Computed values

Within r2SCAN, AgAu4Zn7 [No. 2] is found to have a zz component of the Ag electric-field-gradient tensor in its principal axis system of -11.0 ×10²¹ V/m² and an electric field gradient asymmetry η at the silver nucleus of 0.76. Within r2SCAN, YSnO2N [No. 185] is found to have a zz component of the Sn electric-field-gradient tensor in its principal axis system of 3.41 ×10²¹ V/m² and an electric field gradient asymmetry η at the tin nucleus of 0.15. Within r2SCAN, PdZnInGa [No. 107] is found to have a zz component of the Ga electric-field-gradient tensor in its principal axis system of -3.33 ×10²¹ V/m², an electric field gradient asymmetry η at the gallium nucleus of 0.00, a magnitude of CQ(Ga) of 13.8 MHz and a highest-frequency Ga NQR line of 6.88 MHz. NpOAt [No. 129] was studied in r2SCAN+rVV10, where its zz component of the O electric-field-gradient tensor in its principal axis system equals -0.60 ×10²¹ V/m², its electric field gradient asymmetry η at the oxygen nucleus equals 0.84, its magnitude of CQ(O) equals 0.372 MHz, its highest-frequency O NQR line equals 0.101 MHz, its zz component of the At electric-field-gradient tensor in its principal axis system equals 1.84 ×10²¹ V/m² and its electric field gradient asymmetry η at the astatine nucleus equals 0.47. Within r2SCAN, Fe5Co6Zn [Immm] is found to have a zz component of the Zn electric-field-gradient tensor in its principal axis system of -0.58 ×10²¹ V/m², an electric field gradient asymmetry η at the zinc nucleus of 0.14, a magnitude of CQ(Zn) of 1.70 MHz and a highest-frequency Zn NQR line of 0.508 MHz. Within r2SCAN+rVV10, La6As3TeS2 [No. 12] is found to have a zz component of the Te electric-field-gradient tensor in its principal axis system of -2.58 ×10²¹ V/m², an electric field gradient asymmetry η at the tellurium nucleus of 0.84, a zz component of the S electric-field-gradient tensor in its principal axis system of -0.47 ×10²¹ V/m², an electric field gradient asymmetry η at the sulfur nucleus of 0.86, a magnitude of CQ(S) of 0.785 MHz and a highest-frequency S NQR line of 0.438 MHz. Within r2SCAN+U, CoCm2(SO4)2(TeO3)2 [No. 2] is found to have a zz component of the Co electric-field-gradient tensor in its principal axis system of 10.2 ×10²¹ V/m², an electric field gradient asymmetry η at the cobalt nucleus of 0.45, a magnitude of CQ(Co) of 104 MHz, a highest-frequency Co NQR line of 21.8 MHz, a zz component of the Te electric-field-gradient tensor in its principal axis system of -48.4 ×10²¹ V/m² and an electric field gradient asymmetry η at the tellurium nucleus of 0.14. TaW2Mo5 [I4/mmm] was studied in r2SCAN, where its zz component of the Ta electric-field-gradient tensor in its principal axis system equals 1.73 ×10²¹ V/m², its electric field gradient asymmetry η at the tantalum nucleus equals 0.00, its magnitude of CQ(Ta) equals 133 MHz, its highest-frequency Ta NQR line equals 28.5 MHz, its zz component of the W electric-field-gradient tensor in its principal axis system equals -3.92 ×10²¹ V/m² and its electric field gradient asymmetry η at the tungsten nucleus equals 0.39. Within r2SCAN, Ca2InGa2 [No. 65] is found to have a zz component of the Ca electric-field-gradient tensor in its principal axis system of -0.32 ×10²¹ V/m², an electric field gradient asymmetry η at the calcium nucleus of 0.20, a magnitude of CQ(Ca) of 0.316 MHz, a highest-frequency Ca NQR line of 0.067 MHz, a zz component of the In electric-field-gradient tensor in its principal axis system of -3.79 ×10²¹ V/m² and an electric field gradient asymmetry η at the indium nucleus of 0.05. Within r2SCAN+rVV10, CsRbMgI4 [No. 11] is found to have a zz component of the Cs electric-field-gradient tensor in its principal axis system of -2.44 ×10²¹ V/m², an electric field gradient asymmetry η at the cesium nucleus of 0.72, a magnitude of CQ(Cs) of 0.203 MHz, a highest-frequency Cs NQR line of 0.041 MHz, a zz component of the Rb electric-field-gradient tensor in its principal axis system of -2.26 ×10²¹ V/m² and an electric field gradient asymmetry η at the rubidium nucleus of 0.46. Ba2Sr6Au [No. 225] was studied in r2SCAN, where its zz component of the Ba electric-field-gradient tensor in its principal axis system equals 0.00 ×10²¹ V/m² and its zz component of the Au electric-field-gradient tensor in its principal axis system equals 0.00 ×10²¹ V/m². CsGa2P5O16 [No. 7] was studied in r2SCAN, where its zz component of the Cs electric-field-gradient tensor in its principal axis system equals 5.22 ×10²¹ V/m², its electric field gradient asymmetry η at the cesium nucleus equals 0.49, its magnitude of CQ(Cs) equals 0.433 MHz and its highest-frequency Cs NQR line equals 0.090 MHz.